{"formula": "orthorhombic ordered In0.5Ga0.5N", "sg": "Pna21", "xc": "r²SCAN", "energy of formation [eV/atom]": -0.3}
{"formula": "rhombohedral Sc2Se3 (scandium(III) selenide)", "sg": "R-3c", "xc": "r2SCAN+rVV10", "net moment [μB/atom]": 0.0}
{"formula": "tetragonal HoCoC", "sg": "P42/mmc", "xc": "r²SCAN", "remark": "4f moments left out", "net moment [μB/atom]": 0.0}
{"formula": "triclinic CuInSi4P4 (211) surface", "sg": "P1", "xc": "r²SCAN", "remark": "may be polar", "surface energy [J/m2]": 1.1}
{"formula": "Ca4LaAsSe4", "sg": "I4/m", "xc": "HSE06", "calculated least direct gap [eV]": 1.47, "calculated band gap with spin-orbit coupling [eV]": 1.45}
{"formula": "monoclinic AgPd7O12 (100) surface", "sg": "P2/m", "xc": "r²SCAN", "surface energy [J/m2]": 1.2}
{"formula": "tetragonal Be2AsI", "sg": "I-42d", "case": "Li_Be defect", "xc": "the study of a defect (r2SCAN, along one configuration coordinate)", "width of the defect's emission band at half its height, at 300 K [eV]": 0.38, "defect's Huang-Rhys factor": 8.3}
{"formula": "tetragonal Ga4RhN5", "sg": "P-4m2", "xc": "r²SCAN", "bulk modulus [GPa]": 195}
{"formula": "distorted rutile molybdenum dioxide", "xc": "r²SCAN", "energy of formation [eV/atom]": -2.1, "expt.": "formation enthalpy -589 kJ/mol, or -2.03 eV/atom (monoclinic)"}
{"formula": "Zn3(BO3)2", "sg": "Pnnm", "case": "(100) surface, against: CdTe", "xc": "HSE06, as a correction to r2SCAN+rVV10", "ionisation energy by HSE06 [eV]": 6.29, "electron affinity by HSE06 [eV]": 1.48}
{"formula": "rhombohedral Zr3Sb2N2 (0001) surface", "sg": "R-3m", "xc": "r²SCAN", "work function [eV]": 4.7}
{"formula": "orthorhombic Rh2GeAs", "sg": "Pmn21", "xc": "r²SCAN", "volume [Å³/atom]": 15}
{"formula": "cubic lanthana", "xc": "r²SCAN", "net moment [μB/atom]": 0.0}
{"formula": "monoclinic TlCu6Pd25S14", "sg": "Cm", "xc": "r²SCAN", "energy of formation [eV/atom]": -0.3}
{"formula": "monoclinic AgZn2AlSe3S", "sg": "Cm", "case": "carriers: holes", "xc": "HSE06", "hole mass in HSE06, in the lightest direction [mₑ]": 0.68, "hole mass in HSE06, in the heaviest direction [mₑ]": 1.29, "assured density-of-states mass of the holes in HSE06 [mₑ]": 0.84, "complexity factor of the holes in HSE06": 1.0, "assured complexity factor of the holes in HSE06": 1.0, "least vertical distance from the holes' band to the next, near its edge, in HSE06 [eV]": 0.07}
{"formula": "cubic Sr4ThC9", "sg": "Im-3m", "xc": "HSE06", "calculated least direct gap [eV]": 1.55}